Simulation summary

When a copper interstitial defect (Cu_i) in cubic ordered AlSb0.125As0.875 in #216 (atomically ordered alloy) is calculated with DD-RSH-CAM (remark: a lower state may be missing; this method missed its lab check), the highest stable charge state is 1 e and the lowest charge state that is stable is 0.00 e.
We ran r²SCAN with HSE06 band edges on Pd on Ba's site in tetragonal BaTiO3 in P4mm (remark: the perfect host is probably unstable at 0 K) and found that its highest stable charge state is 2 e and its lowest charge state that is stable is -2 e.
We ran HSE on Rh on Ga's site in Ga7AlAs8 in F-43m (an ordered alloy, on the 4a site with 4 As neighbours at a mean 2.46 Å) and found that its highest stable charge state is 1 e.
We ran DD-RSH-CAM on potassium replacing cadmium (KCd) in cadmium telluride (remark: a lower state may be missing; a further charge may be stable; this method missed its lab check) and found that its highest stable charge state is 1 e and its lowest charge state that is stable is -1 e.